Calculated properties

ordered VW$_{0.5}$Mo$_{0.5}$Si$_4$ [P2/m, no. 10], Nb-on-vanadium substitution (Nb$_\text{V}$) (site 2 of 2), 1 out of 4
functional: HSE12s+SOC
density of states within about 0.4 eV of the Fermi energy: 0.257 states/eV per atom

Y2PtZn3 [Pmm2], neutral Zn vacancy (next to 3 Zn), 24-atom cell
functional: r2SCAN+D3(BJ)-ATM
density of states within about 0.4 eV of the Fermi energy: 0.626 states/eV per atom

LaAg6Al2 [P4/mmm]
functional: DFT-HSE06
density of states within about 0.4 eV of the Fermi energy: 0.360 states/eV per atom

Ba$_2$Zn$_4$In$_3$Sn [P$\bar{4}$m2, no. 115]
functional: vdW-DF3-opt1
density of states within about 0.4 eV of the Fermi energy: 0.430 states/eV per atom

CaRu$_2$P$_2$ [I4/mmm, no. 139], Mg-on-Ca substitution (MgCa), 1 out of 5
functional: HISS
density of states within about 0.4 eV of the Fermi energy: 0.214 states/eV per atom

PdGa$_5$ [I4/mcm, no. 140], neutral Ga antisite on the Pd site (GaPd), periodic cell with 24 atoms
functional: DFT (LDA)
remark: doubtful
density of states within about 0.4 eV of the Fermi energy: 0.288 states/eV per atom

MgV$_4$O$_{10}$ [Amm2, no. 38]
functional: LAK
density of states within about 0.4 eV of the Fermi energy: 0.190 states/eV per atom
spin polarization around the Fermi energy: 89.56 %
largest local spin magnetic moment μ$_{spin}$: 0.902 μB

AgSnBi [R$\bar{3}$m, no. 166]
functional: DFT-PBEsol
density of states within about 0.4 eV of the Fermi energy: 0.314 states/eV per atom

SrLa$_3$Al$_8$ [Cm, no. 8], neutral La antisite on the Al site (LaAl) (site 1 of 4), periodic cell with 36 atoms
functional: DFT-PBEsol
density of states within about 0.4 eV of the Fermi energy: 0.580 states/eV per atom

ThFe$_2$Ge$_2$ [I4/mmm, no. 139], Si-on-Ge substitution (SiGe), 1 out of 10
functional: OFR2
density of states within about 0.4 eV of the Fermi energy: 0.739 states/eV per atom

ScSb [P63/mmc]
functional: r2SCAN+SOC
remark: doubtful
density of states within about 0.4 eV of the Fermi energy: 0.183 states/eV per atom

Y$_3$Zn$_2$Ga$_4$ [C2/m, no. 12], Ta-on-Y substitution (TaY) (site 2 of 2), 1 out of 9
functional: vdW-DF3-opt1
density of states within about 0.4 eV of the Fermi energy: 0.473 states/eV per atom

LaGe$_5$ [Immm, no. 71], Al-on-Ge substitution (AlGe) (10-fold site), 1 out of 20
functional: DFT-PBEsol
density of states within about 0.4 eV of the Fermi energy: 0.422 states/eV per atom

TaMo$_3$Se$_7$Te [P3m1, no. 156], neutral Te antisite on the Mo site (TeMo) (site 2 of 3), periodic cell with 36 atoms
functional: rVV10
density of states within about 0.4 eV of the Fermi energy: 0.356 states/eV per atom

NbMo$_2$Se$_2$Te$_4$ [P3m1, no. 156], neutral missing Te atom (VTe) (site 3 of 4), periodic cell with 36 atoms
functional: rVV10
remark: doubtful: the cells may differ in a second way, such as a distortion that only some of them made, so their differences needn't come from the stated change
density of states within about 0.4 eV of the Fermi energy: 0.498 states/eV per atom

ScFe$_2$CP [Cmcm, no. 63], Zr-on-Sc substitution (ZrSc), 1 out of 6
functional: DFT-r2SCAN
density of states within about 0.4 eV of the Fermi energy: 0.500 states/eV per atom

Nb$_3$In [Pm$\bar{3}$n, no. 223]
functional: r2SCAN+SOC
density of states within about 0.4 eV of the Fermi energy: 1.252 states/eV per atom

LaPdGa$_5$ [P4/mmm, no. 123], neutral interstitial C (C$_\text{i}$), periodic cell with 28 atoms
functional: DFT-r2SCAN
density of states within about 0.4 eV of the Fermi energy: 0.333 states/eV per atom

Y$_6$AsSe$_5$ [C2/m, no. 12], N-on-Se substitution (NSe) (site 2 of 3), 1 out of 15
functional: DFT-r2SCAN
density of states within about 0.4 eV of the Fermi energy: 0.398 states/eV per atom

TaMoRh3Co3 [P-6m2]
functional: DFT (LDA)
density of states within about 0.4 eV of the Fermi energy: 0.939 states/eV per atom
spin polarization around the Fermi energy: -0.46 %
largest local spin magnetic moment μ$_{spin}$: 0.052 μB

Hf$_6$FeIn$_2$ [P$\bar{6}$2m, no. 189], Ag-on-In substitution (AgIn), 1 out of 6
functional: DFT-PBEsol
density of states within about 0.4 eV of the Fermi energy: 1.050 states/eV per atom

Mg$_3$Y$_3$Au$_2$Cu [P31m, no. 157], neutral Cu antisite on the Mg site (CuMg), periodic cell with 27 atoms
functional: DFT-PBEsol
density of states within about 0.4 eV of the Fermi energy: 0.768 states/eV per atom

Ta2Si [I4/mcm], Pt substituting for Si, 1 in 8
functional: r2SCAN+SOC
density of states within about 0.4 eV of the Fermi energy: 0.511 states/eV per atom

Fe$_2$O$_3$ (ferric oxide) [R$\bar{3}$c, no. 167]
functional: BEEF-vdW
remark: doubtful: the run may have ended in a false, metastable or unconverged electronic or spin state
density of states within about 0.4 eV of the Fermi energy: 0.756 states/eV per atom
spin polarization around the Fermi energy: -82.75 %
largest local spin magnetic moment μ$_{spin}$: 0.948 μB
lab value: ordered moment 5 μB (α, corundum, for Fe)

La$_3$Pt$_4$Zn$_4$ [C2/m, no. 12]
functional: DFT-PBEsol
density of states within about 0.4 eV of the Fermi energy: 0.522 states/eV per atom

Ti$_5$Ge$_2$Si [Fmmm, no. 69], neutral missing Ti atom (VTi) (14-fold site), periodic cell with 32 atoms
functional: HSE03
density of states within about 0.4 eV of the Fermi energy: 0.795 states/eV per atom

Ir$_3$Zn [P$\bar{6}$m2, no. 187], neutral missing Zn atom (VZn), periodic cell with 36 atoms
functional: DFT-PBEsol
density of states within about 0.4 eV of the Fermi energy: 1.007 states/eV per atom

alpha-tin monoxide [P4/nmm, no. 129], Ti-on-Sn substitution (TiSn), 1 out of 16
functional: r2SCAN+rVV10
density of states within about 0.4 eV of the Fermi energy: 0.136 states/eV per atom
spin polarization around the Fermi energy: 7.88 %
net magnetic moment of the simulation cell (spin only): 0.934 μB
largest local spin magnetic moment μ$_{spin}$: 0.455 μB

ScZrS [P4/nmm, no. 129]
functional: DFT-r2SCAN
density of states within about 0.4 eV of the Fermi energy: 0.761 states/eV per atom

MgLaCu$_2$Al [I$\bar{4}$m2, no. 119]
functional: HISS
density of states within about 0.4 eV of the Fermi energy: 0.608 states/eV per atom

TiNb$_2$Mo$_3$ [P4/mmm, no. 123]
functional: rev-vdW-DF2
density of states within about 0.4 eV of the Fermi energy: 1.020 states/eV per atom

MgCu2-type YbPt$_2$, neutral missing Pt atom (VPt), periodic cell with 24 atoms
functional: DFT-r2SCAN
remark: doubtful
density of states within about 0.4 eV of the Fermi energy: 4.694 states/eV per atom